When LaScP (I4/mmm) is calculated with r2SCAN meta-GGA, the density ρ is 5.018 g/cm3, the mean nearest-neighbour (NN) spacing is 2.922 Å, the unit-cell parameter a is 4.243 Å, the c-axis length is 15.79 Å and the avg. NN distance at the P site (9 neighbors) is 3.010 Å. When MgCdTe2 (Pm) is calculated with r2SCAN meta-GGA, the static dielectric constant is 8. We ran HSEsol on La5YAu4In2 (I4mm) and found that its V/N is 27 Å³ per atom. When KTe (No. 55) (-0.8% biaxial strain in the (001) plane) is calculated with DD-PBE0, the calculated Eg^dir is 1.777 eV.